DFT results

Q: What does r²SCAN + Landauer transport give for the fcc Ir Σ5(001) twist GB with Zn solute (substituted for Ir, areal solute concentration 1.35 atoms/nm²) (remark: this method missed its lab check on pure metals' clean boundaries; may not be converged)?
A: The change in specific resistance relative to the clean grain boundary is 0.089 fΩ m², the specific resistance is 0.692 fΩ m², the mean electron reflection probability is 58.4 % and the Landauer conductance per unit area is 0.8434 ×10¹⁵ S/m².

Q: What does r²SCAN + Landauer transport give for Sn at the [1-10]-tilt Σ3 (111) symmetric grain boundary in bcc W (substituted for W, areal solute concentration 1.44 atoms/nm²) (remark: this method missed its lab check on pure metals' clean boundaries; the functionals differ widely on the added resistance; may not be converged)?
A: The change in specific resistance relative to the clean grain boundary is 0.020 fΩ m², the specific resistance is 1.49 fΩ m², the mean electron reflection probability is 55.8 % and the Landauer conductance per unit area is 0.3740 ×10¹⁵ S/m².

Q: What does PBEsol + Landauer transport give for Ti at the Σ5 (001) twist grain boundary in fcc Cu (substituting for Cu, 1.56 solute atoms per nm²) (remark: the same calculation in r2SCAN missed its lab check on pure metals' clean boundaries; what a magnetic solute adds depends strongly on the functional; the functionals differ on the solute's moment; may not be converged; its magnetic state is unsure)?
A: The change in specific resistance relative to the clean grain boundary is 0.257 fΩ m², the specific resistance is 0.417 fΩ m², the mean electron reflection probability is 31.7 % and the Landauer conductance per unit area is 0.7586 ×10¹⁵ S/m².

Task: estimate the r²SCAN + Landauer transport result for substitutional Mo (on Si) at the (131) twin interface in Strukturbericht C54 TiSi2 (1.37 solute atoms per nm², axes named a < b < c) (remark: this method missed its lab check on pure metals' clean boundaries; may not be converged).
Answer: change in specific resistance relative to the clean grain boundary -0.010 fΩ m², specific resistance 1.93 fΩ m², mean electron reflection probability 54.7 % and Landauer conductance per unit area 0.2826 ×10¹⁵ S/m²

Task: estimate the LDA + Landauer transport result for Co substituting for Ni at the Σ3 (111)[1-10] symmetric tilt grain boundary in CsCl-type NiAl (1.76 solute atoms per nm²) (remark: the same calculation in r2SCAN missed its lab check on pure metals' clean boundaries; what a magnetic solute adds depends strongly on the functional; the functionals differ on the solute's moment; may not be converged; its magnetic state is unsure).
Answer: change in specific resistance relative to the clean grain boundary 0.050 fΩ m², specific resistance 0.728 fΩ m², mean electron reflection probability 44.1 % and Landauer conductance per unit area 0.6065 ×10¹⁵ S/m²

Q: What does LAK + Landauer transport give for Mg substituting for Cu at the Σ5 (310)[001] symmetric tilt grain boundary in θ-CuAl2 (1.1 solute atoms/nm²) (remark: the same calculation in r2SCAN missed its lab check on pure metals' clean boundaries; may include another fault beside the boundary; may not be converged)?
A: The change in specific resistance relative to the clean grain boundary is 0.083 fΩ m², the specific resistance is 0.607 fΩ m², the mean electron reflection probability is 35.6 % and the Landauer conductance per unit area is 0.5857 ×10¹⁵ S/m².

Task: estimate the r²SCAN + Landauer transport result for N at the Σ9 (114)[1-10] symmetric tilt grain boundary in fcc Rh (interstitial, 3.26 solute atoms per nm²) (remark: this method missed its lab check on pure metals' clean boundaries; may not be converged).
Answer: change in specific resistance relative to the clean grain boundary 0.163 fΩ m², specific resistance 0.573 fΩ m², mean electron reflection probability 57.5 % and Landauer conductance per unit area 1.005 ×10¹⁵ S/m²

Task: estimate the LAK + Landauer transport result for Cu on the Si site at the (111) twin boundary in MnP-type NiSi (0.88 solute atoms/nm²) (remark: the same calculation in r2SCAN missed its lab check on pure metals' clean boundaries; the solute hardly binds there; the solute's site lies off the boundary plane; may not be converged).
Answer: change in specific resistance relative to the clean grain boundary 0.050 fΩ m², specific resistance 1.67 fΩ m², mean electron reflection probability 50.4 % and Landauer conductance per unit area 0.3012 ×10¹⁵ S/m²